First-principles data

Mn3Co4Al (I4/mmm), (104) surface by DFT-r2SCAN → specific surface energy 2.57 J/m^2
SrHg3Ru4O12 (C2/m) by DFT-r2SCAN → V/N 14.5 Å³ per atom
orthorhombic W2Co5Ni (Amm2, no. 38) by DFT-r2SCAN → crystal density 13.01 g cm⁻³, cohesive energy of the solid 5.47 eV/atom, electronic density of states at the Fermi level N(EF) 0.381 per eV per atom
orthorhombic Co3Pt7Ga2 (Immm, no. 71) by DFT-r2SCAN → V/N 14.1 Å³ per atom
HoCoC2 (Amm2) by DFT-r2SCAN → V/N 11.7 Å³ per atom
cubic TlMg12Zn3Se16 (I-43m, no. 217) by DFT-r2SCAN → calculated E_gap with SO coupling 0.31 eV
orthorhombic PtGe2 (Cmce, no. 64) by DFT-r2SCAN → crystal density 10.78 g cm⁻³, E_compound − E_competing phases 103 meV atom⁻¹, cohesive energy of the solid 4.71 eV/atom, electronic density of states at the Fermi level N(EF) 0.30 per eV per atom
tetragonal MgCr2Pt9 (P4/mmm, no. 123) by DFT-r2SCAN → largest local moment 3.08 μ_B, magnetization 0.00 T, absolute spin polarisation at the Fermi level 0.00 %, energy advantage of parallel spin alignment over the best alternative arrangement -8 meV per magnetic atom
tetragonal FePd7 (I4/mmm, no. 139) by DFT-r2SCAN → shear modulus of elasticity 66 GPa, Young modulus 177 GPa
trigonal CaHf2N3 (P-3m1, no. 164) by DFT-r2SCAN → magnetic moment 0.00 μB/atom
In8SeS5Cl6 (Cm) by r²SCAN+rVV10 → crystal density 4.20 g cm⁻³, E_compound − E_competing phases 22 meV atom⁻¹, cohesive energy of the solid 3.34 eV/atom
tetragonal Ba3Cu2Sc2O5Te2(101) surface (I4/mmm, no. 139) by DFT-r2SCAN → specific surface energy 0.72 J/m^2
tetragonal YAl3S6 (P4/ncc, no. 130) by r²SCAN+U, at the ground state's structure → estimated energy separation from the Ce³⁺ 5d state to the conduction band minimum 0.71 eV
orthorhombic Sr8Bi12O25 (Pmm2, no. 25) by r²SCANh → V/N 18.2 Å³ per atom
orthorhombic LiNi4Zn4GaGe2 (Imma, no. 74) by r²SCAN+rVV10 → heat of formation -0.25 eV/atom
PdPtIn2 (P-3m1), (01-13) surface by DFT-r2SCAN → specific surface energy 0.88 J/m^2
monoclinic KNaPb4Bi2Se4S4 (P2/m, no. 10) by DFT-r2SCAN → crystal density 6.47 g cm⁻³, E_compound − E_competing phases 17 meV atom⁻¹, cohesive energy of the solid 3.25 eV/atom
monoclinic LiGaAl2O2N2 (P21, no. 4) by DFT-r2SCAN (remark: no self-trapped carrier was found) → self-trapping energy EST of a hole 0.00 eV
triclinic Tm3Bi13O24(-211) surface (P1, no. 1) by DFT-r2SCAN → specific surface energy 0.50 J/m^2
rhombohedral Sc(SH)S (R3m, no. 160) by derived from HSE06, and from the study of doping limits (r²SCAN+rVV10, against HSE06's band edges) → energy difference between the n-type and p-type doping limits 1.05 eV
orthorhombic Nb6O (Pmma, no. 51) by DFT-r2SCAN → B0 193 GPa
scheelite-type EuWO4 by DFT-HSE06 → calculated band gap 1.66 eV
orthorhombic KLiTa4Te3 (Cmcm, no. 63) by DFT-r2SCAN → B0 38 GPa
orthorhombic In4Ga2O9 (Cmcm, no. 63) by DFT-r2SCAN → B0 186 GPa